DFT results

## Ti2NbAl2 in C2/m, monoclinic
DFT-r2SCAN results
largest local moment: 0.80 μ_B
saturation magnetization: 0.07 T
absolute DOS spin polarization at E_F: 2 %
magnetic energy difference ΔE = E_other − E_FM (lowest-energy other order): 6 meV per magnetic atom

## FeMoO3 in C2/m, monoclinic, transition: Curie
HSE06 fit to orders results
Curie-Weiss temperature from HSE06 energy mapping: -1563 K

## Cs3Sc3Ti2S10 in Cm, monoclinic, (51-3) surface
r²SCAN+rVV10 results
surface energy: 0.40 J/m^2

## SrW2O7 in P21/c, monoclinic
DFT-r2SCAN results
calculated density: 6.45 g/cm^3
E_compound − E_competing phases: 66 meV per atom
cohesive energy: 6.35 eV atom⁻¹

## Cr7Ge in P-4m2, tetragonal
DFT-PBEsol results
net magnetization: 0.27 μB per atom

## MAB phase manganese aluminum boride in Cmmm, orthorhombic
DFT-r2SCAN results
B_0: 137 GPa

## FeSi2 in P4/mmm
DFT-r2SCAN results
remark: the magnetic order is undecided
net magnetization: 0.05 μB per atom

## Fr2NiFeO4 in P21/m, monoclinic
r²SCAN+U results
shear modulus G: 28 GPa
Young's modulus E: 73 GPa